Computed values

Calculations on hexagonal PtPd$_{5}$ (space group No. 187) with DFT (PBEsol) yield an elastic constant C$_{33}$ of 316.4 GPa, an elastic constant C$_{44}$ of 32.17 GPa, a Poisson's ratio ν$_{H}$ in the Hill approximation of 0.394, a polycrystalline longitudinal sound velocity of 4.534 km/s, a transverse sound velocity v$_{t}$ of the polycrystalline aggregate of 1.895 km/s and a θ$_{D}$^el of 260.5 K.

With DFT (PBEsol), we obtain for tetragonal HfZr$_{3}$TiN$_{5}$ (space group No. 107) an elastic constant C$_{33}$ of 583.9 GPa, an elastic constant C$_{44}$ of 132.7 GPa and a Poisson's ratio ν$_{H}$ in the Hill approximation of 0.241.

With DFT (PBEsol), we obtain for rhombohedral Ti$_{2}$RhNiSb$_{2}$ (space group No. 160) an elastic constant C$_{33}$ of 229.1 GPa, an elastic constant C$_{44}$ of 63.13 GPa, a Poisson's ratio ν$_{H}$ in the Hill approximation of 0.323, a polycrystalline longitudinal sound velocity of 5.378 km/s, a transverse sound velocity v$_{t}$ of the polycrystalline aggregate of 2.751 km/s and a θ$_{D}$^el of 351.5 K.

With DFT (r2SCAN), we obtain for rhombohedral HgAsP (space group No. 160) an elastic constant C$_{33}$ of 20.69 GPa, an elastic constant C$_{44}$ of 3.08 GPa and a Poisson's ratio ν$_{H}$ in the Hill approximation of 0.266.

With DFT (r2SCAN), we obtain for tetragonal Y$_{2}$Sb$_{4}$O$_{8}$BrCl (space group No. 139) an elastic constant C$_{33}$ of 93.01 GPa, an elastic constant C$_{44}$ of 29.14 GPa, a Poisson's ratio ν$_{H}$ in the Hill approximation of 0.261, a polycrystalline longitudinal sound velocity of 4.959 km/s, a transverse sound velocity v$_{t}$ of the polycrystalline aggregate of 2.821 km/s and a θ$_{D}$^el of 371.1 K.

Calculations on hexagonal Hf$_{3}$Ti$_{3}$Ge$_{2}$Si (space group No. 189) with DFT (PBEsol) yield an elastic constant C$_{33}$ of 201.5 GPa, an elastic constant C$_{44}$ of 111.5 GPa, a Poisson's ratio ν$_{H}$ in the Hill approximation of 0.247, a polycrystalline longitudinal sound velocity of 5.399 km/s, a transverse sound velocity v$_{t}$ of the polycrystalline aggregate of 3.128 km/s and a θ$_{D}$^el of 401.2 K.

With DFT (PBEsol), we obtain for trigonal Y$_{2}$HfN$_{3}$ (space group No. 164) an elastic constant C$_{33}$ of 396.5 GPa, an elastic constant C$_{44}$ of 161.3 GPa, a Poisson's ratio ν$_{H}$ in the Hill approximation of 0.206, a polycrystalline longitudinal sound velocity of 6.968 km/s, a transverse sound velocity v$_{t}$ of the polycrystalline aggregate of 4.239 km/s and a θ$_{D}$^el of 590.8 K.

With hybrid DFT (HSE06), we obtain for trigonal Sr$_{3}$Ta$_{2}$TiO$_{9}$ (space group No. 164) an elastic constant C$_{33}$ of 298.9 GPa, an elastic constant C$_{44}$ of 118.8 GPa and a Poisson's ratio ν$_{H}$ in the Hill approximation of 0.277.

Calculations on rhombohedral Cs$_{3}$Rb$_{2}$AuSb$_{2}$ (space group No. 166) with DFT (PBEsol) yield an elastic constant C$_{33}$ of 38.21 GPa, an elastic constant C$_{44}$ of 4.14 GPa, a highest Γ-point phonon frequency of the simulation cell of 165.5 cm^-1, a Poisson's ratio ν$_{H}$ in the Hill approximation of 0.301, a polycrystalline longitudinal sound velocity of 2.222 km/s and a transverse sound velocity v$_{t}$ of the polycrystalline aggregate of 1.185 km/s.

Calculations on hexagonal YIr$_{3}$B$_{2}$ (space group No. 191) with DFT (r2SCAN) yield an elastic constant C$_{33}$ of 361.2 GPa, an elastic constant C$_{44}$ of 135.9 GPa, a Poisson's ratio ν$_{H}$ in the Hill approximation of 0.275, a polycrystalline longitudinal sound velocity of 5.619 km/s, a transverse sound velocity v$_{t}$ of the polycrystalline aggregate of 3.132 km/s and a θ$_{D}$^el of 437.5 K.

With DFT (PBEsol), we obtain for trigonal Ta$_{7}$NbC$_{4}$ (space group No. 156) an elastic constant C$_{33}$ of 506.6 GPa, an elastic constant C$_{44}$ of 132.2 GPa and a Poisson's ratio ν$_{H}$ in the Hill approximation of 0.272.

Calculations on trigonal CaYNi$_{2}$As$_{2}$ (space group No. 164) with DFT (PBEsol) yield an elastic constant C$_{33}$ of 116.2 GPa, an elastic constant C$_{44}$ of 45.33 GPa and a Poisson's ratio ν$_{H}$ in the Hill approximation of 0.278.

With DFT (PBEsol), we obtain for Sr3Ca4Zn (space group P4/mmm) an elastic constant C$_{33}$ of 24.40 GPa, an elastic constant C$_{44}$ of 12.22 GPa, a Poisson's ratio ν$_{H}$ in the Hill approximation of 0.275, a polycrystalline longitudinal sound velocity of 3.434 km/s, a transverse sound velocity v$_{t}$ of the polycrystalline aggregate of 1.914 km/s and a θ$_{D}$^el of 185.8 K.

Calculations on tetragonal LaYMg$_{4}$Cd$_{2}$ (space group No. 123) with HSE12 yield an elastic constant C$_{33}$ of 65.87 GPa, an elastic constant C$_{44}$ of 36.66 GPa, a mixing energy relative to LaYCd$_{6}$ and LaYMg$_{6}$ in the P4/mmm structure of 15.32 meV atom⁻¹, a Poisson's ratio ν$_{H}$ in the Hill approximation of 0.239, a polycrystalline longitudinal sound velocity of 4.179 km/s and a transverse sound velocity v$_{t}$ of the polycrystalline aggregate of 2.448 km/s.

Calculations on tetragonal LiCd$_{2}$GaS$_{4}$ (space group No. 121) with DFT (r2SCAN) yield an elastic constant C$_{33}$ of 67.97 GPa, an elastic constant C$_{44}$ of 30.03 GPa, a Poisson's ratio ν$_{H}$ in the Hill approximation of 0.334, a polycrystalline longitudinal sound velocity of 4.491 km/s, a transverse sound velocity v$_{t}$ of the polycrystalline aggregate of 2.240 km/s and a θ$_{D}$^el of 264.0 K.

With DFT (PBEsol), we obtain for tetragonal MgRu$_{2}$Al$_{3}$ (space group No. 123) an elastic constant C$_{33}$ of 127.8 GPa, an elastic constant C$_{44}$ of 103.9 GPa, a Poisson's ratio ν$_{H}$ in the Hill approximation of 0.220, a polycrystalline longitudinal sound velocity of 6.387 km/s, a transverse sound velocity v$_{t}$ of the polycrystalline aggregate of 3.826 km/s and a θ$_{D}$^el of 515.0 K.

Calculations on trigonal Hf$_{3}$TiAs$_{4}$ (space group No. 156) with DFT (r2SCAN) yield an elastic constant C$_{33}$ of 221.4 GPa, an elastic constant C$_{44}$ of 120.4 GPa, a Poisson's ratio ν$_{H}$ in the Hill approximation of 0.259, a polycrystalline longitudinal sound velocity of 4.915 km/s, a transverse sound velocity v$_{t}$ of the polycrystalline aggregate of 2.802 km/s and a θ$_{D}$^el of 346.4 K.

With DFT (PBEsol), we obtain for tetragonal RhCo$_{4}$Ga$_{5}$ (space group No. 123) an elastic constant C$_{33}$ of 271.6 GPa, an elastic constant C$_{44}$ of 112.5 GPa, a largest on-site spin moment of 0.184 μB, a Poisson's ratio ν$_{H}$ in the Hill approximation of 0.340, a polycrystalline longitudinal sound velocity of 5.572 km/s and a transverse sound velocity v$_{t}$ of the polycrystalline aggregate of 2.741 km/s.

With DFT (PBEsol), we obtain for tetragonal Zr$_{3}$PdZn$_{2}$ (space group No. 123) an elastic constant C$_{33}$ of 153.9 GPa, an elastic constant C$_{44}$ of 50.92 GPa and a Poisson's ratio ν$_{H}$ in the Hill approximation of 0.382.

Calculations on BaSrPt2Ga2 (space group P-3m1) with DFT (PBEsol) yield an elastic constant C$_{33}$ of 64.74 GPa, an elastic constant C$_{44}$ of 16.09 GPa, a Poisson's ratio ν$_{H}$ in the Hill approximation of 0.392, a polycrystalline longitudinal sound velocity of 3.170 km/s, a transverse sound velocity v$_{t}$ of the polycrystalline aggregate of 1.338 km/s and a θ$_{D}$^el of 155.3 K.

With DFT (r2SCAN), we obtain for CsF2 (space group I4/mmm) an elastic constant C$_{33}$ of 95.81 GPa, an elastic constant C$_{44}$ of 9.16 GPa, a Poisson's ratio ν$_{H}$ in the Hill approximation of 0.243, a polycrystalline longitudinal sound velocity of 3.007 km/s, a transverse sound velocity v$_{t}$ of the polycrystalline aggregate of 1.752 km/s and a θ$_{D}$^el of 209.2 K.

With DFT (PBEsol), we obtain for trigonal SrMgZn$_{2}$Si$_{2}$ (space group No. 164) an elastic constant C$_{33}$ of 57.02 GPa, an elastic constant C$_{44}$ of 35.80 GPa, a Poisson's ratio ν$_{H}$ in the Hill approximation of 0.262, a polycrystalline longitudinal sound velocity of 4.955 km/s, a transverse sound velocity v$_{t}$ of the polycrystalline aggregate of 2.814 km/s and a θ$_{D}$^el of 346.2 K.

Calculations on tetragonal CaFe$_{2}$SiP (space group No. 107) with DFT (PBEsol) yield an elastic constant C$_{33}$ of 162.1 GPa, an elastic constant C$_{44}$ of 93.43 GPa, a Poisson's ratio ν$_{H}$ in the Hill approximation of 0.205, a polycrystalline longitudinal sound velocity of 6.977 km/s, a transverse sound velocity v$_{t}$ of the polycrystalline aggregate of 4.249 km/s and a θ$_{D}$^el of 576.8 K.

With DFT (PBEsol), we obtain for TaMo6 (space group R-3) an elastic constant C$_{33}$ of 401.9 GPa, an elastic constant C$_{44}$ of 138.2 GPa, a Poisson's ratio ν$_{H}$ in the Hill approximation of 0.305, a polycrystalline longitudinal sound velocity of 6.126 km/s, a transverse sound velocity v$_{t}$ of the polycrystalline aggregate of 3.242 km/s and a θ$_{D}$^el of 431.7 K.